Simulation summary

When FeAs2O [Pmc21] (uniaxial strain ∥ [100]: -1.2%) is calculated with rVV10, the ω_max(Γ) of the simulation cell is 511.6 cm-1, the largest atomic spin magnetic moment is 2.865 μ_B, the E_strain is 0.914 meV per atom and the uniaxial stress (tension positive) is -1.253 GPa.

When Zr3S4Se2 [P31m] is calculated with rVV10, the ω_max(Γ) of the simulation cell is 300.4 cm-1.

We ran PET-OMat-S (machine-learned potential) on GeO [P213] and found that its ω_max(Γ) of the simulation cell is 421.8 cm-1.

When LaCoSi3 [Fmm2] is calculated with MACE-MPA-0 (machine-learned potential), the ω_max(Γ) of the simulation cell is 350.6 cm-1.

We ran r²SCAN+D3(BJ) on Na2PtI2Br4 [P-1] and found that its ω_max(Γ) of the simulation cell is 223.5 cm-1 and its mixing energy relative to Na2PtI6 and Na2PtBr6 in the R-3 structure is 6.304 meV per atom.

We ran r²SCAN on InBiS2 [R-3m] and found that its ω_max(Γ) of the simulation cell is 215.0 cm-1.

We ran HSE06 on PbTiO3 [Imma] and found that its ω_max(Γ) of the simulation cell is 822.9 cm-1.

When Cd2Mg2HgZnS6 [Cm] is calculated with HSE06, the ω_max(Γ) of the simulation cell is 371.2 cm-1 and the mixing energy relative to Cd2Hg3ZnS6 and Cd2Mg3ZnS6 in the Cm structure is -1.792 meV per atom.

We ran MACE-MPA-0 (machine-learned potential) on Ca2Ag3AuIn2 [P-4m2] and found that its ω_max(Γ) of the simulation cell is 182.4 cm-1 and its mixing energy relative to CaAg2In and CaAu2In in the Fm-3m structure is -4.818 meV per atom.

We ran r²SCAN on Au2CdSiTe4 [I-42m] and found that its ω_max(Γ) of the simulation cell is 329.7 cm-1.

When In2O3 [P-421c] is calculated with PBEsol, the ω_max(Γ) of the simulation cell is 655.4 cm-1.

We ran r²SCAN on Ba2SrCu6Ga3 [C2/m] and found that its ω_max(Γ) of the simulation cell is 222.6 cm-1 and its mixing energy relative to BaCu2Ga and SrCu2Ga in the R-3m structure is 3.371 meV per atom.